Calculated properties

Si dangling bond (backed by two N and one O) with As in place of the Si near the interface of SiO2 on Si3N4, 0.7 Å from interface 2 on the amorphous Si3N4 side by DFT (r2SCAN) (remark: one site in one model; shallow levels aren't counted) → lowest-formation-energy charge state with the Fermi level at the valence band edge of amorphous Si3N4 0.00 e, most stable charge state when EF lies at the CBM of a-Si3N4 -2 e